Computed values

r2SCAN+rVV10 with HSE06 band edges run on vacancy-ordered double perovskite cesium tellurium iodide, Vac_I finished: zero phonon line (electron capture at charge +1) = 0.92 eV, relaxation energy (electron capture at charge +1) = 0.65 eV, mean phonon energy (electron capture at charge +1) = 18 meV, lower bound on the Huang Rhys factor (electron capture at charge +1) = 36.6, classical barrier to nonradiative capture (electron capture at charge +1) = 0.03 eV
r2SCAN with HSE06 band edges run on MgN5O2P3Sr (P2_1/c), Vac_N, atomic position 4e: 0.32, 0.02, 0.7 (remark: further charges may be stable) finished: zero phonon line (hole capture at charge 0) = 2.95 eV, relaxation energy (hole capture at charge 0) = 1.42 eV, mean phonon energy (hole capture at charge 0) = 66 meV, lower bound on the Huang Rhys factor (hole capture at charge 0) = 21.7, classical barrier to nonradiative capture (hole capture at charge 0) = 0.41 eV, emission peak if radiative (hole capture at charge 0) = 1.52 eV